Q: What does r2SCAN+rVV10 give for Be2(BO3)(OH)·H2O (P1, no. 1)?
A: The average partial charge on beryllium by Bader partitioning is 1.76 e, the average partial charge on hydrogen by Bader partitioning is 0.64 e, the average partial charge on boron by Bader partitioning is 2.43 e and the average partial charge on oxygen by Bader partitioning is -1.57 e.

Q: What does r2SCAN meta-GGA give for Ba2ScHO3 (I4mm)?
A: The average partial charge on barium by Bader partitioning is 1.50 e, the average partial charge on scandium by Bader partitioning is 2.01 e, the average partial charge on oxygen by Bader partitioning is -1.43 e and the average partial charge on hydrogen by Bader partitioning is -0.73 e.

Q: What does r2SCAN meta-GGA give for the Ti-V-Ga compound Ti3VGa2 (P-3m1, no. 164)?
A: The average partial charge on titanium by Bader partitioning is 1.00 e, the average partial charge on vanadium by Bader partitioning is 0.13 e and the average partial charge on gallium by Bader partitioning is -1.56 e.

Task: estimate the r2SCAN+U result for NpV2O6 (neptunium vanadium oxide) (C2/m, no. 12).
Answer: average partial charge on neptunium by Bader partitioning 2.67 e, average partial charge on vanadium by Bader partitioning 2.22 e and average partial charge on oxygen by Bader partitioning -1.18 e

Task: estimate the r2SCAN+U result for h-lithium manganese borate.
Answer: average partial charge on lithium by Bader partitioning 0.90 e, average partial charge on manganese by Bader partitioning 1.53 e, average partial charge on boron by Bader partitioning 2.40 e and average partial charge on oxygen by Bader partitioning -1.61 e

Task: estimate the r2SCAN meta-GGA result for C15 NbCo2.
Answer: average partial charge on niobium by Bader partitioning 0.90 e and average partial charge on cobalt by Bader partitioning -0.45 e

Task: estimate the r2SCAN meta-GGA result for YAu2 (Cmcm).
Answer: average partial charge on yttrium by Bader partitioning 1.84 e and average partial charge on gold by Bader partitioning -0.92 e

Q: What does r2SCAN meta-GGA give for Na2PuSe2S (C2/m)?
A: The average partial charge on sodium by Bader partitioning is 0.86 e, the average partial charge on plutonium by Bader partitioning is 1.89 e, the average partial charge on selenium by Bader partitioning is -1.18 e and the average partial charge on sulfur by Bader partitioning is -1.27 e.

Q: What does r2SCAN+U give for Bi12CrO20 (I23)?
A: The average partial charge on bismuth by Bader partitioning is 1.89 e, the average partial charge on chromium by Bader partitioning is 1.95 e and the average partial charge on oxygen by Bader partitioning is -1.23 e.

Task: estimate the r2SCAN meta-GGA result for VMo3Ga2C2 (vanadium molybdenum gallium carbide) (P3m1, no. 156).
Answer: average partial charge on vanadium by Bader partitioning 1.24 e, average partial charge on molybdenum by Bader partitioning 0.83 e, average partial charge on gallium by Bader partitioning -0.32 e and average partial charge on carbon by Bader partitioning -1.54 e

Task: estimate the r2SCAN meta-GGA result for full-Heusler Li2CaSn.
Answer: average partial charge on lithium by Bader partitioning 0.84 e, average partial charge on calcium by Bader partitioning 1.26 e and average partial charge on tin by Bader partitioning -2.94 e

Q: What does r2SCAN+U+rVV10 give for MoICl3 (Cc, no. 9)?
A: The average partial charge on molybdenum by Bader partitioning is 1.70 e, the average partial charge on iodine by Bader partitioning is 0.00 e and the average partial charge on chlorine by Bader partitioning is -0.57 e.